DFT results

| formula | case | method | Mn–N(amine) distance [angstrom] | Mn–OH (ligand alcohol) bond distance [angstrom] | Mn–OH distance [angstrom] | distance from Mn to the nearest coordinated water oxygen [angstrom] | longest Mn–O(aqua) distance [angstrom] |
|---|---|---|---|---|---|---|---|
| aqueous [Mn(C2H7NO)(OH)(H2O)3]⁺ | octahedral, sextet, ligand bound by 1 alcohol OH and 1 amine N, protonated at coordinated alcohol O; ligand, in any protonation state: ethanolamine | B3LYP-D4/C-PCM with no outer waters | 2.270 | 2.313 | 2.013 | 2.284 | 2.308 |